First-principles data

- Ag2VPO6 (C2/m), at 2 GPa: r2SCAN+D3(BJ)-ATM mean electronic dielectric constant ε∞ 4.694, isotropically averaged refractive index n(λ → ∞) 2.167
- NaBeN (No. 194): DFT-PBEsol (remark: doubtful) mean electronic dielectric constant ε∞ 4.851, isotropically averaged refractive index n(λ → ∞) 2.203
- Li2ZnCl2Br2 (No. 65): DFT (LDA) mean electronic dielectric constant ε∞ 3.616, isotropically averaged refractive index n(λ → ∞) 1.902
- Pb4CdSTe4 (No. 160): DFT-PBEsol (remark: doubtful) mean electronic dielectric constant ε∞ 25.91, direction-averaged lattice contribution to the thermal conductivity at room temperature 0.891 W/mK, 300 K lattice thermal conductivity (LTC) transverse to the c axis 0.884 W/mK, lattice thermal conductivity in the c direction at room temperature 0.906 W/mK, directionally averaged lattice thermal conductivity at room temperature without isotope scattering 0.892 W/mK, isotropically averaged refractive index n(λ → ∞) 5.090